First-principles data

r²SCAN predicts that MgGeP2 (P-4m2) has a frequency of the most intense IR-active phonon of 391 cm^-1, an intensity of the strongest infrared line of 532 km/mol, an IR intensity summed over all modes of 1537 km/mol and a highest longitudinal-optic (LO) polar mode frequency of 438 cm^-1.

r2SCAN+rVV10 and r2SCAN predicts that ZrSnTe4 (Cmc21) has a frequency of the most intense IR-active phonon of 162 cm^-1, an intensity of the strongest infrared line of 335 km/mol, an IR intensity summed over all modes of 702 km/mol and a highest longitudinal-optic (LO) polar mode frequency of 225 cm^-1.

r²SCAN predicts that PtSi3P2 (P1) has a frequency of the most intense IR-active phonon of 517 cm^-1, an intensity of the strongest infrared line of 244 km/mol, an IR intensity summed over all modes of 1460 km/mol and a highest longitudinal-optic (LO) polar mode frequency of 525 cm^-1.

r²SCAN gives sphalerite (ZnS) a frequency of the most intense IR-active phonon of 273 cm^-1, an intensity of the strongest infrared line of 537 km/mol, an IR intensity summed over all modes of 537 km/mol and a highest longitudinal-optic (LO) polar mode frequency of 342 cm^-1. When it is measured, the zone-centre LO phonon is 43.2 meV (cubic).

r²SCAN gives Li2MgBr4 (#65) a frequency of the most intense IR-active phonon of 163 cm^-1, an intensity of the strongest infrared line of 486 km/mol, an IR intensity summed over all modes of 1985 km/mol and a highest longitudinal-optic (LO) polar mode frequency of 343 cm^-1.

r²SCAN predicts that TlCu2TaS4 (Ama2) has a frequency of the most intense IR-active phonon of 416 cm^-1, an intensity of the strongest infrared line of 228 km/mol, an IR intensity summed over all modes of 996 km/mol and a highest longitudinal-optic (LO) polar mode frequency of 436 cm^-1.

r²SCAN predicts that pyrargyrite (Ag3SbS3) (#161) has a frequency of the most intense IR-active phonon of 243 cm^-1, an intensity of the strongest infrared line of 416 km/mol, an IR intensity summed over all modes of 1290 km/mol and a highest longitudinal-optic (LO) polar mode frequency of 330 cm^-1.

r2SCAN+rVV10 and r2SCAN predicts that Ba4Bi2O (#107) has a frequency of the most intense IR-active phonon of 201 cm^-1, an intensity of the strongest infrared line of 1524 km/mol, an IR intensity summed over all modes of 2839 km/mol and a highest longitudinal-optic (LO) polar mode frequency of 244 cm^-1.

r2SCAN+rVV10 and r2SCAN gives Ba3In2As4 (C2/c) a frequency of the most intense IR-active phonon of 181 cm^-1, an intensity of the strongest infrared line of 347 km/mol, an IR intensity summed over all modes of 2454 km/mol and a highest longitudinal-optic (LO) polar mode frequency of 219 cm^-1.

r²SCAN gives Rb6Si2O7 (P21/c) a frequency of the most intense IR-active phonon of 901 cm^-1, an intensity of the strongest infrared line of 1293 km/mol, an IR intensity summed over all modes of 6631 km/mol and a highest longitudinal-optic (LO) polar mode frequency of 969 cm^-1.

r²SCAN gives MgPt(BO3)2 (#148) a frequency of the most intense IR-active phonon of 1235 cm^-1, an intensity of the strongest infrared line of 6451 km/mol, an IR intensity summed over all modes of 8981 km/mol and a highest longitudinal-optic (LO) polar mode frequency of 1382 cm^-1.

r2SCAN+U and HSE06 predicts that MgCoP4O12 (#15) has a frequency of the most intense IR-active phonon of 1000 cm^-1, an intensity of the strongest infrared line of 2354 km/mol, an IR intensity summed over all modes of 12664 km/mol and a highest longitudinal-optic (LO) polar mode frequency of 1376 cm^-1.